First-principles data

With r²SCAN, we obtain for Rh4In3Sn (space group I4/mmm) a ΔH$_f$ of -0.48 eV atom⁻¹.
Calculations on MgPd$_2$As (space group No. 62) with r²SCAN yield a ΔH$_f$ of -0.58 eV atom⁻¹.
Calculations on V$_2$CoIr$_5$ (space group No. 55) with r²SCAN yield a ΔH$_f$ of -0.46 eV atom⁻¹.
Calculations on CaGa (space group No. 63) with r²SCAN yield a ΔH$_f$ of -0.54 eV atom⁻¹.